Simulation summary

According to r2SCAN+D4, GaI3 [P21/c] has a crystallographic density D$_{x}$ of 4.48 g cm⁻³ and a signed distance to the hull of all other phases (positive above) of -132 meV atom⁻¹. As measured, it has a density of 4.5 g/cm³ (monoclinic, 298 K).

At the DFT (PBE) level, Ta$_{5}$OsB$_{4}$ [P4/mnc] shows a crystallographic density D$_{x}$ of 15.37 g cm⁻³, a signed distance to the hull of all other phases (positive above) of 50 meV atom⁻¹, an atomisation energy per atom of 8.07 eV/atom and a DOS(E$_{F}$) of 0.48 per eV per atom.

According to DFT (r2SCAN), Cu$_{2}$MgSiS$_{4}$ [I$\bar{4}$] has a crystallographic density D$_{x}$ of 3.43 g cm⁻³ and an atomisation energy per atom of 4.08 eV/atom. When Cu2MgSiS4 (phase not stated) is measured, the density is 3.392 g/cm³ (X-ray density, orthorhombic).

At the DFT (r2SCAN) level, YPd$_{2}$Sn [Fm$\bar{3}$m] shows a crystallographic density D$_{x}$ of 9.07 g cm⁻³, a signed distance to the hull of all other phases (positive above) of 27 meV atom⁻¹, an atomisation energy per atom of 4.78 eV/atom and a DOS(E$_{F}$) of 0.46 per eV per atom.

At the DFT (PBE) level, LuTa2B4 [Immm] shows a crystallographic density D$_{x}$ of 12.38 g cm⁻³, a signed distance to the hull of all other phases (positive above) of 17 meV atom⁻¹, an atomisation energy per atom of 7.24 eV/atom and a DOS(E$_{F}$) of 0.21 per eV per atom.

According to r2SCAN+rVV10, Ca(OH)$_{2}$·H$_{2}$O [Cm] has a crystallographic density D$_{x}$ of 2.11 g cm⁻³, a signed distance to the hull of all other phases (positive above) of 22 meV atom⁻¹ and an atomisation energy per atom of 4.17 eV/atom.

According to DFT (r2SCAN), Li$_{3}$Lu$_{3}$As$_{4}$ [R$\bar{3}$m] has a crystallographic density D$_{x}$ of 7.32 g cm⁻³, a signed distance to the hull of all other phases (positive above) of 10 meV atom⁻¹, an atomisation energy per atom of 4.25 eV/atom and a DOS(E$_{F}$) of 0.04 per eV per atom.

At the DFT (r2SCAN) level, Li5OCl3 [P4/nmm] (no spin) shows a crystallographic density D$_{x}$ of 2.06 g cm⁻³ and an atomisation energy per atom of 3.65 eV/atom.

According to DFT (r2SCAN), Li$_{3}$ScS$_{3}$ [P6$_{3}$mc] has a crystallographic density D$_{x}$ of 2.34 g cm⁻³ and an atomisation energy per atom of 4.23 eV/atom.

According to r2SCAN+U, MnO(OH) [Pc] has a crystallographic density D$_{x}$ of 4.36 g cm⁻³. Measurements on MnO(OH) (manganite (γ), P21/c) find a density of 4.3 g/cm³.

According to DFT (r2SCAN), VNi6Si [P4/mmm] has a crystallographic density D$_{x}$ of 8.41 g cm⁻³, a signed distance to the hull of all other phases (positive above) of 18 meV atom⁻¹, an atomisation energy per atom of 4.97 eV/atom and a DOS(E$_{F}$) of 0.57 per eV per atom.

At the DFT (r2SCAN) level, YHf$_{2}$O$_{5}$F [Pc] shows a crystallographic density D$_{x}$ of 8.54 g cm⁻³, a signed distance to the hull of all other phases (positive above) of 52 meV atom⁻¹ and an atomisation energy per atom of 7.43 eV/atom.

At the DFT (r2SCAN) level, GdFeO3-type barium zirconium trisulfide shows a crystallographic density D$_{x}$ of 4.29 g cm⁻³, a signed distance to the hull of all other phases (positive above) of -26 meV atom⁻¹ and an atomisation energy per atom of 5.46 eV/atom.

At the r2SCAN+rVV10 level, Zn4(ClO4)(NO3)7 [P3] shows a crystallographic density D$_{x}$ of 2.75 g cm⁻³ and an atomisation energy per atom of 3.61 eV/atom.

According to DFT (r2SCAN), Ba$_{2}$Bi$_{2}$O$_{5}$ [C2/m] has a crystallographic density D$_{x}$ of 6.81 g cm⁻³, a signed distance to the hull of all other phases (positive above) of 125 meV atom⁻¹ and an atomisation energy per atom of 4.48 eV/atom.

At the r2SCAN+U level, Li$_{3}$MnCl$_{5}$ [P2/m] shows a crystallographic density D$_{x}$ of 2.31 g cm⁻³ and a signed distance to the hull of all other phases (positive above) of 67 meV atom⁻¹.

According to DFT (PBE), BaMgAsH [P31m] has a crystallographic density D$_{x}$ of 4.40 g cm⁻³, a signed distance to the hull of all other phases (positive above) of -26 meV atom⁻¹ and an atomisation energy per atom of 2.97 eV/atom.

According to DFT (r2SCAN), AuGaAl [F$\bar{4}$3m] has a crystallographic density D$_{x}$ of 8.90 g cm⁻³, a signed distance to the hull of all other phases (positive above) of 3 meV atom⁻¹, an atomisation energy per atom of 3.64 eV/atom and a DOS(E$_{F}$) of 0.28 per eV per atom.

At the r2SCAN+U level, La$_{4}$Fe$_{3}$O$_{12}$ [C2] shows a crystallographic density D$_{x}$ of 5.75 g cm⁻³ and a signed distance to the hull of all other phases (positive above) of 188 meV atom⁻¹.

At the r2SCAN+rVV10 level, magnesium chloroaluminate [C2/c] shows a crystallographic density D$_{x}$ of 2.16 g cm⁻³, a signed distance to the hull of all other phases (positive above) of 20 meV atom⁻¹ and an atomisation energy per atom of 3.74 eV/atom.

According to DFT (PBE), Cs$_{2}$Cu$_{2}$ZrTe$_{4}$ [P4$_{2}$/mcm] (NSP calculation) has a crystallographic density D$_{x}$ of 5.26 g cm⁻³ and an atomisation energy per atom of 3.47 eV/atom.

At the r2SCAN+U level, CaNi$_{3}$CoO$_{8}$ [C2/m] shows a crystallographic density D$_{x}$ of 4.49 g cm⁻³.

At the DFT (PBE) level, SmRh$_{2}$In [Fm$\bar{3}$m] shows a crystallographic density D$_{x}$ of 10.29 g cm⁻³, a signed distance to the hull of all other phases (positive above) of -15 meV atom⁻¹ and a DOS(E$_{F}$) of 0.37 per eV per atom.

At the DFT (r2SCAN) level, CsCl-type ScAg shows a crystallographic density D$_{x}$ of 6.37 g cm⁻³, a signed distance to the hull of all other phases (positive above) of -23 meV atom⁻¹, an atomisation energy per atom of 3.71 eV/atom and a DOS(E$_{F}$) of 0.68 per eV per atom.